Calculated properties

| Formula | System | Theory | Remark | Result |
|---|---|---|---|---|
| InGaZnO4 quenched into the amorphous state at 270 K ps⁻¹ | Zn atom (bonded to 5 O; 2.81 Å from the defect) at interstitial H (charge +1; as a hydroxyl; nearest metals Zn at 2.4 Å, Zn at 2.5 Å, Ga at 2.6 Å, In at 2.8 Å and Zn at 2.8 Å) | LAK on r2SCAN geometries | such values missed their lab check; a learned potential made the glass; includes a lasting rearrangement of the glass | ⁶⁷Zn NMR quadrupolar coupling parameter C_Q 14.1 MHz |
| α-cristobalite SiO2(101) surface with 4.9 single silanol groups per nm² | band of the O-H stretch of OH bonded to Hf (the 2nd highest in wavenumber of 3 such; one mode per cell) at the reacting site before the step Hf-O-H* + ZrCl4 → Hf-O-ZrCl3* + HCl (earlier: HfCl4 binds at O-H and loses Cl as HCl, then H2O replaces the grafted group's Cl with OH, releasing HCl (three times)), 1.6 nm² cell | rev-vdW-DF2 | not checked against measurements | out-of-plane IR intensity per cell 0.6 km/mol |